crystal; symmetry; functional; result
Rb2Zr3OF12; R-3m, #166; DFT (r2SCAN); "root-mean-square displacement of rubidium along the c axis at 298 K 0.150 angstrom; square root of the mean-square displacement (MSD) of Rb along an axis normal to c at 298 K 0.136 angstrom; root-mean-square displacement of zirconium along the c axis at 298 K 0.079 angstrom; square root of the mean-square displacement (MSD) of Zr along an axis normal to c at 298 K 0.066 angstrom; root-mean-square displacement of oxygen along the c axis at 298 K 0.103 angstrom; square root of the mean-square displacement (MSD) of O along an axis normal to c at 298 K 0.069 angstrom"
calcium iron oxide CaFe3O5; Cmcm, #63; r2SCAN+U; "square root of the a-axis mean-square displacement of O at 298 K 0.073 angstrom; square root of the b-axis mean-square displacement of O at 298 K 0.076 angstrom; root-mean-square displacement of oxygen along the c axis at 298 K 0.075 angstrom"
LaGaOS2; Pbcm, #57; DFT (r2SCAN); "square root of the a-axis mean-square displacement of La at 298 K 0.089 angstrom; square root of the b-axis mean-square displacement of La at 298 K 0.079 angstrom; root-mean-square displacement of lanthanum along the c axis at 298 K 0.093 angstrom; square root of the a-axis mean-square displacement of Ga at 298 K 0.075 angstrom; square root of the b-axis mean-square displacement of Ga at 298 K 0.082 angstrom; root-mean-square displacement of gallium along the c axis at 298 K 0.082 angstrom"
cesium rubidium zinc arsenide Cs2Rb2ZnAs2; R-3m, #166; r2SCAN+rVV10; "root-mean-square displacement of arsenic along the c axis at 298 K 0.158 angstrom; square root of the mean-square displacement (MSD) of As along an axis normal to c at 298 K 0.183 angstrom"
CuSO4; Pnma; DFT (r2SCAN); "square root of the a-axis mean-square displacement of Cu at 298 K 0.092 angstrom; square root of the b-axis mean-square displacement of Cu at 298 K 0.088 angstrom; root-mean-square displacement of copper along the c axis at 298 K 0.104 angstrom; square root of the a-axis mean-square displacement of S at 298 K 0.071 angstrom; square root of the b-axis mean-square displacement of S at 298 K 0.079 angstrom; root-mean-square displacement of sulfur along the c axis at 298 K 0.078 angstrom"
K2ThSeS2; C2/m, #12; r2SCAN+rVV10; "square root of the a-axis mean-square displacement of K at 298 K 0.155 angstrom; square root of the b-axis mean-square displacement of K at 298 K 0.139 angstrom; root-mean-square displacement of potassium along the c axis at 298 K 0.147 angstrom; square root of the a-axis mean-square displacement of Th at 298 K 0.086 angstrom; square root of the b-axis mean-square displacement of Th at 298 K 0.087 angstrom; root-mean-square displacement of thorium along the c axis at 298 K 0.100 angstrom"
KCdAu3(CN)6; P312, #149; DFT (r2SCAN); "root-mean-square displacement of carbon along the c axis at 298 K 0.141 angstrom; square root of the mean-square displacement (MSD) of C along an axis normal to c at 298 K 0.191 angstrom; root-mean-square displacement of nitrogen along the c axis at 298 K 0.150 angstrom; square root of the mean-square displacement (MSD) of N along an axis normal to c at 298 K 0.206 angstrom"
BeZnSi2As4; I-4; DFT (r2SCAN); "root-mean-square displacement of beryllium along the c axis at 298 K 0.096 angstrom; square root of the mean-square displacement (MSD) of Be along an axis normal to c at 298 K 0.096 angstrom; root-mean-square displacement of zinc along the c axis at 298 K 0.095 angstrom; square root of the mean-square displacement (MSD) of Zn along an axis normal to c at 298 K 0.094 angstrom; root-mean-square displacement of silicon along the c axis at 298 K 0.078 angstrom; square root of the mean-square displacement (MSD) of Si along an axis normal to c at 298 K 0.080 angstrom"
lithium iron tin oxide Li2Fe3SnO8; Cc, #9; r2SCAN+U; "square root of the a-axis mean-square displacement of Li at 298 K 0.107 angstrom; square root of the b-axis mean-square displacement of Li at 298 K 0.102 angstrom; root-mean-square displacement of lithium along the c axis at 298 K 0.099 angstrom; square root of the a-axis mean-square displacement of Fe at 298 K 0.068 angstrom; square root of the b-axis mean-square displacement of Fe at 298 K 0.067 angstrom; root-mean-square displacement of iron along the c axis at 298 K 0.072 angstrom"
bismuth gallium sulfide Bi3GaS6; Cmc21, #36; r2SCAN+rVV10; "square root of the a-axis mean-square displacement of Bi at 298 K 0.132 angstrom; square root of the b-axis mean-square displacement of Bi at 298 K 0.134 angstrom; root-mean-square displacement of bismuth along the c axis at 298 K 0.119 angstrom; square root of the a-axis mean-square displacement of Ga at 298 K 0.115 angstrom; square root of the b-axis mean-square displacement of Ga at 298 K 0.106 angstrom; root-mean-square displacement of gallium along the c axis at 298 K 0.092 angstrom"
potassium manganese antimonide KMnSb; P4/nmm, #129; r2SCAN+rVV10; "root-mean-square displacement of potassium along the c axis at 298 K 0.140 angstrom; square root of the mean-square displacement (MSD) of K along an axis normal to c at 298 K 0.133 angstrom; root-mean-square displacement of manganese along the c axis at 298 K 0.117 angstrom; square root of the mean-square displacement (MSD) of Mn along an axis normal to c at 298 K 0.111 angstrom; root-mean-square displacement of antimony along the c axis at 298 K 0.116 angstrom; square root of the mean-square displacement (MSD) of Sb along an axis normal to c at 298 K 0.102 angstrom"
calcium magnesium nickel fluoride CaMgNiF6; P-31c, #163; r2SCAN+U; "root-mean-square displacement of calcium along the c axis at 298 K 0.078 angstrom; square root of the mean-square displacement (MSD) of Ca along an axis normal to c at 298 K 0.089 angstrom; root-mean-square displacement of magnesium along the c axis at 298 K 0.097 angstrom; square root of the mean-square displacement (MSD) of Mg along an axis normal to c at 298 K 0.081 angstrom; root-mean-square displacement of nickel along the c axis at 298 K 0.092 angstrom; square root of the mean-square displacement (MSD) of Ni along an axis normal to c at 298 K 0.077 angstrom"
AgInGeS4; I-4, #82; r2SCAN+rVV10; "root-mean-square displacement of silver along the c axis at 298 K 0.162 angstrom; square root of the mean-square displacement (MSD) of Ag along an axis normal to c at 298 K 0.172 angstrom; root-mean-square displacement of indium along the c axis at 298 K 0.130 angstrom; square root of the mean-square displacement (MSD) of In along an axis normal to c at 298 K 0.117 angstrom; root-mean-square displacement of germanium along the c axis at 298 K 0.109 angstrom; square root of the mean-square displacement (MSD) of Ge along an axis normal to c at 298 K 0.116 angstrom"
strontium indium chromium oxide Sr3InCrO6; R-3c, #167; r2SCAN+U; "root-mean-square displacement of strontium along the c axis at 298 K 0.074 angstrom; square root of the mean-square displacement (MSD) of Sr along an axis normal to c at 298 K 0.072 angstrom; root-mean-square displacement of indium along the c axis at 298 K 0.055 angstrom; square root of the mean-square displacement (MSD) of In along an axis normal to c at 298 K 0.070 angstrom; root-mean-square displacement of chromium along the c axis at 298 K 0.054 angstrom; square root of the mean-square displacement (MSD) of Cr along an axis normal to c at 298 K 0.061 angstrom"
barium platinum selenide Ba2PtSe; R-3m, #166; r2SCAN+rVV10; "root-mean-square displacement of barium along the c axis at 298 K 0.110 angstrom; square root of the mean-square displacement (MSD) of Ba along an axis normal to c at 298 K 0.111 angstrom; root-mean-square displacement of platinum along the c axis at 298 K 0.120 angstrom; square root of the mean-square displacement (MSD) of Pt along an axis normal to c at 298 K 0.127 angstrom; root-mean-square displacement of selenium along the c axis at 298 K 0.112 angstrom; square root of the mean-square displacement (MSD) of Se along an axis normal to c at 298 K 0.111 angstrom"
holmium cobalt silicide HoCoSi2; Cmcm, #63; DFT (r2SCAN); "square root of the a-axis mean-square displacement of Ho at 298 K 0.071 angstrom; square root of the b-axis mean-square displacement of Ho at 298 K 0.073 angstrom; root-mean-square displacement of holmium along the c axis at 298 K 0.072 angstrom; square root of the a-axis mean-square displacement of Co at 298 K 0.079 angstrom; square root of the b-axis mean-square displacement of Co at 298 K 0.073 angstrom; root-mean-square displacement of cobalt along the c axis at 298 K 0.076 angstrom"
Li2SrSiO4; P3121; DFT (r2SCAN); "root-mean-square displacement of oxygen along the c axis at 298 K 0.080 angstrom; square root of the mean-square displacement (MSD) of O along an axis normal to c at 298 K 0.082 angstrom"
TiAuAl; P63/mmc; DFT (r2SCAN); "root-mean-square displacement of titanium along the c axis at 298 K 0.075 angstrom; square root of the mean-square displacement (MSD) of Ti along an axis normal to c at 298 K 0.078 angstrom; root-mean-square displacement of gold along the c axis at 298 K 0.102 angstrom; square root of the mean-square displacement (MSD) of Au along an axis normal to c at 298 K 0.071 angstrom; root-mean-square displacement of aluminum along the c axis at 298 K 0.125 angstrom; square root of the mean-square displacement (MSD) of Al along an axis normal to c at 298 K 0.075 angstrom"
silicon ditelluride (SiTe2); Ibam, #72; r2SCAN+rVV10; "square root of the a-axis mean-square displacement of Si at 298 K 0.150 angstrom; square root of the b-axis mean-square displacement of Si at 298 K 0.154 angstrom; root-mean-square displacement of silicon along the c axis at 298 K 0.142 angstrom; square root of the a-axis mean-square displacement of Te at 298 K 0.158 angstrom; square root of the b-axis mean-square displacement of Te at 298 K 0.171 angstrom; root-mean-square displacement of tellurium along the c axis at 298 K 0.163 angstrom"
ScB2C2; Pbam, #55; DFT (r2SCAN); "square root of the a-axis mean-square displacement of C at 298 K 0.051 angstrom; square root of the b-axis mean-square displacement of C at 298 K 0.050 angstrom; root-mean-square displacement of carbon along the c axis at 298 K 0.075 angstrom"
potassium manganese niobium chloride K2MnNb6Cl18; R-3, #148; r2SCAN+U; "root-mean-square displacement of chlorine along the c axis at 298 K 0.118 angstrom; square root of the mean-square displacement (MSD) of Cl along an axis normal to c at 298 K 0.118 angstrom"
MnWO4; P2/c; r2SCAN+U; "square root of the a-axis mean-square displacement of Mn at 298 K 0.078 angstrom; square root of the b-axis mean-square displacement of Mn at 298 K 0.088 angstrom; root-mean-square displacement of manganese along the c axis at 298 K 0.081 angstrom; square root of the a-axis mean-square displacement of W at 298 K 0.069 angstrom; square root of the b-axis mean-square displacement of W at 298 K 0.065 angstrom; root-mean-square displacement of tungsten along the c axis at 298 K 0.062 angstrom"
lithium manganese vanadium fluoride LiMnVF6; P321, #150; r2SCAN+U; "root-mean-square displacement of lithium along the c axis at 298 K 0.139 angstrom; square root of the mean-square displacement (MSD) of Li along an axis normal to c at 298 K 0.113 angstrom; root-mean-square displacement of manganese along the c axis at 298 K 0.083 angstrom; square root of the mean-square displacement (MSD) of Mn along an axis normal to c at 298 K 0.090 angstrom; root-mean-square displacement of vanadium along the c axis at 298 K 0.077 angstrom; square root of the mean-square displacement (MSD) of V along an axis normal to c at 298 K 0.078 angstrom"
lithium calcium bromide Li2CaBr4; C2/m, #12; r2SCAN+rVV10; "square root of the a-axis mean-square displacement of Br at 298 K 0.168 angstrom; square root of the b-axis mean-square displacement of Br at 298 K 0.159 angstrom; root-mean-square displacement of bromine along the c axis at 298 K 0.175 angstrom"